Simulation summary

[r2SCAN+rVV10] indium(III) antimonide-I, Mo dopant on an In site (MoIn): nearest-neighbor Mo-Sb distance (charge state +1) = 2.69 angstrom, Δr(Mo) from the lattice site, q = +1 = 0.11 angstrom